{"formula": "F3La3SSe2", "sg": "R32, No. 155", "xc": "DFT-PBEsol", "volume [A^3/atom]": 20.2}